Computed values

We ran HSE06 on orthorhombic PtZn2O4 (Imma) and found that its calculated band gap is 2.34 eV.
We ran r2SCAN on tetragonal SnPt4La2Ge3 (P-4m2) and found that its field gradient Vzz (La) is 4.90 ×10²¹ V/m², its field gradient's asymmetry (La) is 0.29, its quadrupole coupling size (La) is 24.4 MHz, its highest NQR line (La) is 5.18 MHz, its field gradient Vzz (Sn) is -14.0 ×10²¹ V/m² and its field gradient's asymmetry (Sn) is 0.00.
When triclinic C3H3KN10O2 (P-1) is calculated with r2SCAN+SOC, the r2SCAN gap with the coupling is 3.16 eV.
When cubic CoCu6GeS8 (F-43m) is calculated with r2SCAN, the formation energy is -0.38 eV/atom.
When Sr3Ag4Al4 (I-43m) is calculated with r2SCAN, the interband ε2 (0.5 eV) is 27, the interband ε2 (0.75 eV) is 40, the interband ε2 (1 eV) is 45, the interband ε2 (1.25 eV) is 28, the interband ε2 (1.5 eV) is 21 and the interband ε2 (2 eV) is 21.
We ran r2SCAN+rVV10 on monoclinic Tl5SbS6 (C2/m) and found that its calculated least direct gap with spin-orbit coupling is 0.52 eV.
When orthorhombic ThCaB8 (Cmmm) is calculated with r2SCAN, the states at Fermi level with spin-orbit coupling is 0.16 per eV per atom.
When tetragonal pentatitanium trisilicide (Ti5Si3) (I4/mcm) is calculated with r2SCAN, the resistivity times mean free path along worst axis is 46.7 ×10⁻¹⁶ Ω m².
When C6H18N4O6 (P21/c) is calculated with r2SCAN+rVV10, the electron effective mass is 8.30 m_e.
When monoclinic CoNdC2 (Cc) is calculated with r2SCAN, the elastic constant (C44) is 73.5 GPa, the elastic constant (C55) is 71.9 GPa, the elastic constant (C66) is 97.0 GPa, the elastic constant (C15) is 1.3 GPa, the elastic constant (C25) is 1.1 GPa and the elastic constant (C35) is 2.1 GPa.
When Sr3Mg2Sb4 (C2/m) is calculated with r2SCAN+rVV10, the interband ε2 (0.5 eV) is 1.6, the interband ε2 (0.75 eV) is 0.99, the interband ε2 (1 eV) is 0.90, the interband ε2 (1.25 eV) is 1.3, the interband ε2 (1.5 eV) is 1.5 and the interband ε2 (2 eV) is 3.0.
When hexagonal Zn2Cu7 (P-62m) is calculated with r2SCAN (remark: metallic, and in good metals electrons carry most of the heat), the bulk over shear modulus is 3.41, the longitudinal sound speed is 4.80 km/s, the transverse sound speed is 2.20 km/s, the mean sound speed is 2.48 km/s, the Debye temperature is 324 K and the minimum lattice thermal conductivity is 0.98 W/(m K).